rVV10 run on Hf2TaSn2Se10 (No. 12), neutral selenium vacancy defect (next to 2 Hf and 1 Sn), 45-atom supercell (remark: doubtful: the cells may differ in a second way, such as a distortion that only some of them made, so their differences needn't come from the stated change) finished: electronic DOS in a window of about ±0.4 eV centered on the Fermi energy = 0.231 states/eV per atom
DFT-HSE06 run on Ca4Mg (No. 87) finished: electronic DOS in a window of about ±0.4 eV centered on the Fermi energy = 0.855 states/eV per atom
DFT-r2SCAN run on Mg4Au2Ag3 (No. 164), neutral silver vacancy defect (14-fold site), 36-atom supercell finished: electronic DOS in a window of about ±0.4 eV centered on the Fermi energy = 0.268 states/eV per atom
DFT-r2SCAN run on MgNi6Ga8 (No. 148), neutral magnesium antisite on the gallium site (6-fold site), 30-atom supercell finished: electronic DOS in a window of about ±0.4 eV centered on the Fermi energy = 0.335 states/eV per atom
DFT-r2SCAN run on V2Ga3Si (No. 43) finished: electronic DOS in a window of about ±0.4 eV centered on the Fermi energy = 0.612 states/eV per atom
DFT-HSE06 run on Hf2CrIn (P4/mmm), Cd substituting for In, 1 in 8 finished: electronic DOS in a window of about ±0.4 eV centered on the Fermi energy = 0.416 states/eV per atom
r2SCAN+D3(BJ)+SOC run on Ti3AlC (No. 12), titanium-site gold, 1 of 21 replaced finished: electronic DOS in a window of about ±0.4 eV centered on the Fermi energy = 0.641 states/eV per atom
DFT-PBEsol run on Fe2Co3Cu3 (No. 115), cobalt-site nickel (next to 4 Co, 4 Cu and 4 Fe), 8.33% Ni-doped finished: electronic DOS in a window of about ±0.4 eV centered on the Fermi energy = 0.811 states/eV per atom, spin polarization near EF = -56.39 %, total magnetic moment per cell = 39.41 μ_B, largest atomic spin magnetic moment = 2.649 μ_B
r2SCAN+D3(BJ) run on Hf2ZrVSe8 (No. 10), neutral hafnium vacancy defect (site 1 of 2), 24-atom supercell (remark: doubtful) finished: electronic DOS in a window of about ±0.4 eV centered on the Fermi energy = 0.347 states/eV per atom, spin polarization near EF = -24.85 %, largest atomic spin magnetic moment = 1.067 μ_B
DFT-PBEsol run on VTaC2 (No. 143), tantalum-site niobium (site 3 of 3), 1 of 9 replaced finished: electronic DOS in a window of about ±0.4 eV centered on the Fermi energy = 0.503 states/eV per atom
DFT-r2SCAN run on Ca2Ir4ZnGa3 (No. 115), gallium-site aluminum (5-fold site), 6.67% Al-doped finished: electronic DOS in a window of about ±0.4 eV centered on the Fermi energy = 0.370 states/eV per atom
r2SCAN+SOC run on Ti5Re3 (No. 25) finished: electronic DOS in a window of about ±0.4 eV centered on the Fermi energy = 1.126 states/eV per atom
GAM run on HfZrCGe (No. 187), zirconium-site tungsten, 1 of 8 replaced finished: electronic DOS in a window of about ±0.4 eV centered on the Fermi energy = 0.326 states/eV per atom
DFT-HSE06 run on ScRh6Ga5 (No. 12), neutral rhodium vacancy defect (next to 7 Ga, 6 Rh and 1 Sc), 36-atom supercell finished: electronic DOS in a window of about ±0.4 eV centered on the Fermi energy = 0.224 states/eV per atom
DFT-PBEsol run on Ta2CrFe3 (No. 166) finished: electronic DOS in a window of about ±0.4 eV centered on the Fermi energy = 1.286 states/eV per atom, spin polarization near EF = -8.94 %, largest atomic spin magnetic moment = 0.448 μ_B
optPBE-vdW run on CoNbGe2 (No. 129) finished: electronic DOS in a window of about ±0.4 eV centered on the Fermi energy = 0.654 states/eV per atom
MS-PBEl run on Sc5Si2Bi (No. 69), neutral silicon antisite on the bismuth site, 32-atom supercell finished: electronic DOS in a window of about ±0.4 eV centered on the Fermi energy = 1.065 states/eV per atom
AM05 run on YPd2Al (No. 194) finished: electronic DOS in a window of about ±0.4 eV centered on the Fermi energy = 0.550 states/eV per atom
DFT-PBEsol run on PtCu (No. 26) finished: electronic DOS in a window of about ±0.4 eV centered on the Fermi energy = 0.723 states/eV per atom
r2SCAN+D3(BJ)-ATM run on V3Ag2SbS6 (No. 189) finished: electronic DOS in a window of about ±0.4 eV centered on the Fermi energy = 0.532 states/eV per atom
DFT-PBEsol run on Sc5ZrSb6 (No. 12) finished: electronic DOS in a window of about ±0.4 eV centered on the Fermi energy = 0.310 states/eV per atom
GAM run on InB3P2As2 (Amm2), neutral P-on-As antisite, 72-atom cell finished: electronic DOS in a window of about ±0.4 eV centered on the Fermi energy = 0.035 states/eV per atom
DFT-PBEsol run on LaGe3 (No. 166), germanium-site silicon (12-fold site), 11.1% Si-doped finished: electronic DOS in a window of about ±0.4 eV centered on the Fermi energy = 0.421 states/eV per atom
r2SCAN+SOC run on W2Mo2Si6GeC9 (No. 8), dopants on mutually distant sites finished: electronic DOS in a window of about ±0.4 eV centered on the Fermi energy = 0.362 states/eV per atom